Crystal, Symmetry, Case, Functional, Result
Ho₂NiSi₃, P6/mmm, -, r2SCAN, volume 18.1 Å³ per atom
2H-SiC, P6₃mc, Fe-on-Si substitution (FeSi), the study of a defect in HSE06 (on r2SCAN's structures), "defect's donor level by HSE06, below the conduction-band bottom 2.54 eV; defect's acceptor level by HSE06, above the valence-band top 0.62 eV; defect's deepest level by HSE06, from the nearer band edge 0.62 eV"
Fe₅Pt₄(107) surface, I4/mmm, -, r2SCAN, surface energy 1.98 J/m²
Ti₂₆In₂₆N₁₃Cl, R3, no spin, r2SCAN, density 6.74 g/cm³; cohesive energy 4.63 eV/atom; states at Fermi level 0.416 per eV per atom
alpha-ThSi2-type LaGe₂(110) surface, I4₁/amd, -, r2SCAN, work function 3.50 eV
Ni₂SnP(100) surface, Pnma, no spin, r2SCAN, surface energy 0.97 J/m²
LiCa₃OsO₆, R3̄c, -, r2SCAN, density 5.17 g/cm³; energy above competing phases -27 meV/atom; cohesive energy 5.52 eV/atom
inverse trirutile Cr₂WO₆, -, -, r2SCAN+U+rVV10, net moment 0.00 μB per atom